Computed values

the oxygen vacancy with an added hydrogen atom near the interface of amorphous Al₂O₃ deposited on β-Ga₂O₃(-201) (0.7 Å from interface 2 on the amorphous Al₂O₃ side) was studied in r2SCAN (remark: one site in one model; not checked against measurements), where its binding energy (positive if bound) relative to interstitial H 4.3 Å into the β-Ga2O3 (Fermi level at the CBM of β-Ga2O3) equals 1.83 eV. An In atom (with a share of the trapped electrons; neighbours O at 2.07, 2.18, 2.20, 2.37 and 2.37 Å; nearest metal In at 2.83 Å; 2.79 Å from the defect) at interstitial H (charge -1; as a hydroxyl; nearest metals Zn at 2.5 Å, Zn at 2.6 Å, In at 2.8 Å, Ga at 2.9 Å and Zn at 3.1 Å) in low-density amorphous InGaZnO₄ (5.24 g/cm³) was studied in r2SCAN (remark: such values missed their lab check, which had only other elements; a learned potential made the glass; the structure isn't a minimum in HSE06; metals trap two of the electrons, and in HSE06 such forms are almost never as stable as charge +1), where its ¹¹⁵In quadrupolar coupling constant C_Q equals -200 MHz and its quadrupolar asymmetry equals 0.34. Within r2SCAN+rVV10, the removal of one surface atom as SiF4(g) on α-cristobalite SiO₂(101), reconstructed and bearing NH₂, with 4.9 HF nm⁻² adsorbed (1.63 nm² supercell) (remark: not checked against measurements; an upper bound; the surface is metastable, as it has a lower form) is found to have a ΔE_rem (minimum over sites found, any ligands supplied by the surface) of 4.94 eV. the gas-phase dissociative electron attachment e⁻ + SiF3(hmds) → SiF2(hmds)⁻ + F (hmds: bis(trimethylsilyl)amido) was studied in B2GP-PLYP-D3(BJ)//ωB97X-D3(BJ) (remark: not checked against measurements), where its 0 K thermochemical limit for the reaction equals 5.09 eV. Within HSE06 on r2SCAN+rVV10 geometries, a free-standing (001) film of 6 cation layers cut from tetragonal (P42/nmc) HfO2 (indexed on a 3.6 × 3.6 × 5.2 Å cell, with 2 × (O replaced by 2 F) on each face per 25 Å² cell) (remark: not checked against measurements; the bare film is only metastable; it may have no barrier to the lower form; only metastable) is found to have an E_sub per substitution of 2 F for one O on the pristine slab, using HF and producing H₂O (negative when energetically favoured) of -1.679 eV and an ionisation potential shift relative to the clean slab (measured from the bulk valence band maximum, averaged over the two faces) of 0.49 eV. Within LAK on r2SCAN geometries, an H atom (neighbours Zn at 1.64 Å (which has 3 O), Zn at 1.69 Å (3 O); nearest O at 2.87 and 2.89 Å) at an O vacancy holding one H (charge +1; as H on metal; the missing O was bonded to 4 Zn; nearest metals Zn at 1.8 Å, Zn at 2.1 Å, Zn at 2.7 Å, Zn at 2.8 Å and Ga at 3.5 Å) in a-InGaZnO (In:Ga:Zn = 1:3:6) (remark: such values missed their lab check, which had only other elements; a learned potential made the glass) is found to have a ²H quadrupole coupling constant C_Q of 0.067 MHz and a quadrupolar asymmetry of 0.42. interstitial H in amorphous In-Ga-Sn-Zn oxide (In:Ga:Sn:Zn = 2:1:1:2) (145-atom sample no. 1, Fermi level at the conduction band minimum, against ½H2) was studied in DD-PBE0 (remark: a learned potential made the glass; the activation energy is too high, to judge by measurements on In-Ga-Zn oxides), where its formation plus migration energy for long-range diffusion, from the lowest-energy site, charge state +1 equals 0.71 eV. an excess nitrogen atom in a-Ti₃₇Al₂₇C₃₆ (averaged over cells, 50% occupancy of the most stable site in equilibrium with ideal N₂ gas) was studied in RPBE on rescaled r2SCAN geometries (remark: not checked against measurements; the glass itself settled at a site, which makes this unsure; a cell of the glass isn't fully settled; a most stable site has a host atom moved to another place, and a lower one may have been missed; a learned potential made the glass), where its log₁₀[p_gas(25 °C)/bar] equals -48.6, its log₁₀[p_gas(100 °C)/bar] equals -37.0 and its log₁₀[p_gas(400 °C)/bar] equals -16.6. Arsenic replacing silicon at the carbon-core 90° Shockley partial basal dislocation in SiC in P6₃mc (4H polytype, Burgers vector 1/3⟨1-100⟩, line along ⟨11-20⟩, glide plane (0001), core structure: glide set, with the single-period reconstruction, one defect per 12.3 Å of line) was studied in HSE06 on r2SCAN geometries (remark: the same calculation in r2SCAN missed its lab check in Si; the clean core has a lower form, which was corrected for), where its binding energy to the dislocation in charge state +1 (positive = attractive) equals 0.25 eV. One impact of a neutral 50 eV Ar atom on surface obtained by adding 13.5 F atoms per nm² to pristine Si(100) with tilted dimers in p(2×2) order (incident at 55° from the normal, on a line that passes 1.98 Å from F 1.0 Å above the top and 0.81 Å from F 0.9 Å above the top, slab at 0 K) was studied in PBEsol on r2SCAN geometries (remark: not checked against measurements; the slab is thin for this impact; one trajectory, not a mean), where its net energy change of the relaxed slab plus any departed species at rest, relative to the pristine slab and the free projectile equals 6.73 eV. The band of the N-H stretch of weakly hydrogen-bonded NH2 bonded to Si (one mode per cell) at the reacting site after the step N-H* + HfI4 → N-HfI3* + HI on β-Si3N4(0001) with 6.0 NH2 and 6.0 NH per nm² (1.5 nm² cell) was studied in PBEsol (remark: such values missed their lab check in r2SCAN+rVV10; the product may have lower forms), where its harmonic frequency equals 3322 cm⁻¹. The Si_Al–Si_Al complex in zincblende AlAs (charge 0, Cs symmetry, local vibrational mode: the 2nd highest of 6 found about its light atoms, in a phonon gap) was studied in PBEsol at r2SCAN's lattice (remark: its lab check passed, but had no case like this; the defect has a further local mode, which wasn't calculated), where its ω_harm (64-site cell, 1 k-point) equals 315 cm⁻¹.